r2SCAN gives the (0001) surface of Cu2HfGa in P63/mmc a surface energy of 2.0 J/m². r2SCAN+rVV10 gives Sr3Si2As4 in C2/c a density of 4.27 g/cm³, an energy above competing phases of -55 meV/atom and a cohesive energy of 4.09 eV/atom. HSE06 gives Dion–Jacobson layered perovskite Nb3Ca2RbO10 a calculated band gap of 3.0 eV. r2SCAN predicts that stannite Cu2CdSnSe4 in I-42m has an energy of formation of -0.5 eV per atom. r2SCAN gives monazite-type SrSeO4 a lattice thermal conductivity along a at 300 K by the Boltzmann equation in r2SCAN of 1.71 W/(m K), a lattice thermal conductivity along b at 300 K by the Boltzmann equation in r2SCAN of 1.50 W/(m K), a lattice thermal conductivity along c at 300 K by the Boltzmann equation in r2SCAN of 1.60 W/(m K), a free path beyond which half of the heat is carried at 300 K by the Boltzmann equation in r2SCAN of 8.3 nm, a mean lattice thermal conductivity with one isotope of each element at 300 K by the Boltzmann equation in r2SCAN of 1.54 W/(m K) and a share of the heat-carrying phonons' scattering that is by four-phonon collisions at 300 K by the Boltzmann equation in r2SCAN of 20.4 %. phonons alone in r2SCAN, at 300 K gives Y8As3S4 in C2/m a mean free path of electrons at 300 K in r2SCAN of 7.6 nm. HSE06 predicts that Ba2GeP2 in P21/c has a lattice thermal conductivity along a at 300 K by the Boltzmann equation in HSE06 of 1.71 W/(m K), a lattice thermal conductivity along b at 300 K by the Boltzmann equation in HSE06 of 1.77 W/(m K), a lattice thermal conductivity along c at 300 K by the Boltzmann equation in HSE06 of 1.89 W/(m K), a free path beyond which half of the heat is carried at 300 K by the Boltzmann equation in HSE06 of 33.1 nm, a mean lattice thermal conductivity with one isotope of each element at 300 K by the Boltzmann equation in HSE06 of 1.81 W/(m K) and a share of the heat-carrying phonons' scattering that is by four-phonon collisions at 300 K by the Boltzmann equation in HSE06 of 6.2 %. r2SCAN predicts that LaMg4Zn2 in P42/mnm has a mean ε2 of the transitions between bands from 800 to 2500 nm of 55.5, a mean absorption of a small sphere in water from 700 to 1350 nm of 3.27 μm² per μm³ and a mean absorption of a small sphere in water from 400 to 700 nm of 17.1 μm² per μm³. r2SCAN gives Al2Pd3La2 in Cmcm a net moment of 0.0 μB per atom. Boltzmann equation in the hybrid HSE06, with La's mass set to 88.9 gives MoLaO3 in Pnma (temperature: 300, mass of: La, mass: 88.9) (remark: without scattering by spins) a mean lattice thermal conductivity at 300 K by the Boltzmann equation in HSE06, with one element's mass changed of 5.45 W/(m K), a lattice thermal conductivity in its best direction at 300 K by the Boltzmann equation in HSE06, with one element's mass changed of 5.78 W/(m K), a lattice thermal conductivity in its worst direction at 300 K by the Boltzmann equation in HSE06, with one element's mass changed of 4.96 W/(m K), a ratio of the best direction's lattice thermal conductivity to the worst's at 300 K by the Boltzmann equation in HSE06, with one element's mass changed of 1.16, a mean lattice thermal conductivity with one isotope of each element at 300 K by the Boltzmann equation in HSE06, with one element's mass changed of 5.50 W/(m K) and a lattice thermal conductivity along a at 300 K by the Boltzmann equation in HSE06, with one element's mass changed of 5.60 W/(m K). HSEsol predicts that chalcopyrite InAgS2 has a static permittivity of 9. r2SCAN gives Au4Ag5Mg in P-1 a shear modulus of 29 GPa and a Young's modulus of 80 GPa. HSE06 predicts that HgMg2Se3 in Imm2 has a calculated band gap of 2.1 eV. r2SCANh gives ScZn2SbO6 in R3 a static permittivity of 15. r2SCAN+rVV10 gives Bi2Nd in Cmcm (spin-restricted) a density of 10.18 g/cm³ and a states at Fermi level of 0.411 per eV per atom. DD-r2SCANH with spin-orbit coupling gives Hg2CaSe2S in Cmc21 an excess of the least direct gap over the band gap by DD-r2SCANH of 0.00 eV.